Computed values

At the HSE06, of the electrons alone, at long wavelengths level, Ca2Mg2(CN2)N2 (R-3m) shows a birefringence of 0.216 and a refractive index of 2.025.

At the r²SCAN level, hexagonal LaNiAsO<sub>6</sub> (P6<sub>3</sub>22) shows a volume of 12.0 Å³ per atom.

According to an optimally tuned hybrid (PBE-based), Ba(IO3)2·H2O (P-1) has a tuned share of exact exchange at short range of 42.5 % and a spread of the Wannier function that it's tuned on of 0.79 Å².

At the HSE level, Sr2AgInAs2H2 (P-4m2) shows a calculated band gap of 0.92 eV.

At the r²SCAN+rVV10 level, a (10-14) slab of rhombohedral CsIn<sub>2</sub>SbAs (R-3m) shows a work function of 3.49 eV.

According to r²SCAN, NaNbO3 (R3c) has an electronic permittivity by r2SCAN of 4.77.

At the r²SCAN level, a (021) slab of orthorhombic LiMgBi (Cmmm) (remark: perhaps lowered by a distortion) shows a surface energy of 0.17 J/m².

At the HSE level, orthorhombic TlCdAsSe<sub>3</sub> (Pmn2<sub>1</sub>) shows a calculated least direct gap of 1.91 eV.